DFT results

1. C13H18F3NO4 (space group P21): r2SCAN+rVV10 shifted to the HSE06 gap direct-transition absorption onset at α = 1 × 10⁴ cm⁻¹ 5.39 eV, computed absorption threshold measured from the band-gap energy 0.02 eV, direct-transition absorption onset at α = 10 × 10⁴ cm⁻¹ 5.51 eV, linear absorption coefficient (direct transitions, 589 nm) 0.00 per μm, maximum theoretical PV efficiency for a 0.5-micrometer-thick absorber (direct absorption only) 0.0 %
2. CeCaRb2O4 (space group P2/m): r2SCAN shifted to the HSE06 gap direct-transition absorption onset at α = 1 × 10⁴ cm⁻¹ 4.30 eV, computed absorption threshold measured from the band-gap energy 0.24 eV, direct-transition absorption onset at α = 10 × 10⁴ cm⁻¹ 4.72 eV, linear absorption coefficient (direct transitions, 589 nm) 0.00 per μm, maximum theoretical PV efficiency for a 0.5-micrometer-thick absorber (direct absorption only) 0.0 %
3. CaKSbI6 (space group P312): r2SCAN+rVV10 shifted to the HSE06 gap direct-transition absorption onset at α = 1 × 10⁴ cm⁻¹ 3.14 eV, computed absorption threshold measured from the band-gap energy 0.00 eV, direct-transition absorption onset at α = 10 × 10⁴ cm⁻¹ 3.20 eV, linear absorption coefficient (direct transitions, 589 nm) 0.00 per μm, maximum theoretical PV efficiency for a 0.5-micrometer-thick absorber (direct absorption only) 3.2 %
4. AgY2NaS4 (space group Imma): r2SCAN shifted to the HSE06 gap direct-transition absorption onset at α = 1 × 10⁴ cm⁻¹ 3.32 eV, computed absorption threshold measured from the band-gap energy 0.57 eV, direct-transition absorption onset at α = 10 × 10⁴ cm⁻¹ 3.73 eV, linear absorption coefficient (direct transitions, 589 nm) 0.00 per μm, maximum theoretical PV efficiency for a 0.5-micrometer-thick absorber (direct absorption only) 1.8 %
5. CuDy2SrO5 (space group Pnma): r2SCAN shifted to the HSE06 gap (remark: 4f levels left out) direct-transition absorption onset at α = 1 × 10⁴ cm⁻¹ 3.85 eV, computed absorption threshold measured from the band-gap energy 0.00 eV, direct-transition absorption onset at α = 10 × 10⁴ cm⁻¹ 3.89 eV, linear absorption coefficient (direct transitions, 589 nm) 0.00 per μm, maximum theoretical PV efficiency for a 0.5-micrometer-thick absorber (direct absorption only) 0.2 %
6. (N2H5)4(P4O12) (space group P-1): r2SCAN+rVV10 shifted to the HSE06 gap direct-transition absorption onset at α = 1 × 10⁴ cm⁻¹ 7.53 eV, computed absorption threshold measured from the band-gap energy 0.59 eV, direct-transition absorption onset at α = 10 × 10⁴ cm⁻¹ 8.79 eV, linear absorption coefficient (direct transitions, 589 nm) 0.00 per μm, maximum theoretical PV efficiency for a 0.5-micrometer-thick absorber (direct absorption only) 0.0 %
7. ThK2I2Br4 (space group I4/mmm): r2SCAN+rVV10 shifted to the HSE06 gap direct-transition absorption onset at α = 1 × 10⁴ cm⁻¹ 4.86 eV, computed absorption threshold measured from the band-gap energy 0.25 eV, direct-transition absorption onset at α = 10 × 10⁴ cm⁻¹ 4.95 eV, linear absorption coefficient (direct transitions, 589 nm) 0.00 per μm, maximum theoretical PV efficiency for a 0.5-micrometer-thick absorber (direct absorption only) 0.0 %
8. Rb(UO2)2(C2O4)2(OH)·2H2O (space group P21/m): r2SCAN shifted to the HSE06 gap+SOC direct-transition absorption onset at α = 1 × 10⁴ cm⁻¹ 4.11 eV, computed absorption threshold measured from the band-gap energy 0.01 eV, direct-transition absorption onset at α = 10 × 10⁴ cm⁻¹ 5.08 eV, linear absorption coefficient (direct transitions, 589 nm) 0.00 per μm, maximum theoretical PV efficiency for a 0.5-micrometer-thick absorber (direct absorption only) 0.0 %